fluorinated monoclinic HfO<sub>2</sub>(001) with 7.6 × 10¹⁴ bridging F atoms/cm², surface Hf atom (bonded to 4 O and 2 F, and to O of the adsorbate; 1.1 Å below the adsorbate-free surface's top heavy atom) beside intact adsorbed CO2, surface coverage 0.95 nm⁻² | HSE06 ΔSCF on r2SCAN+rVV10 geometries (remark: its lab check passed, but had no case like this; one of several forms of this termination; the surface is metastable, as it has a lower form; less sure for a transition metal in a compound) | E<sub>B</sub>(Hf 4f7/2) − E<sub>B</sub>(substrate Hf 4f7/2) 0.24 eV